Computed values

optB88-vdW run on C6 Mo1 Nb1 Ta4 (P3m1) finished: density of electronic states g(E) within roughly 0.4 eV on either side of the Fermi level = 0.388 states/eV per atom
HSE03 run on ordered In₀.₄Ga₀.₆P₀.₆As₀.₄ (R3m), +1.5% isotropic strain within the (11-20) plane finished: computed Eg = 0.5 eV
HSE06 hybrid DFT run on ordered HfTe₀.₇₅Se₀.₂₅ (C2) finished: E_f = -0.9 eV atom⁻¹
TASK run on Zr2MoS6 (C2/m) finished: magnetic moment = 0.2 μB/atom
PET-OMat-S (machine-learned potential) run on Al1 N1 Ti2 (R3m) finished: volume per atom = 13 Å^3/atom
HSE06@PBE run on Au1 Rb1 Se1 (Cmcm) finished: computed minimum direct band gap = 2.888 eV
r2SCAN meta-GGA run on GeSi2 (I-4m2), -2.4% uniaxial strain along [001] finished: ⟨ε⊥⟩ = 0.671 %
r2SCAN meta-GGA run on I6 La1 Rb1 Tl2 (R3) finished: E_f = -1.5 eV atom⁻¹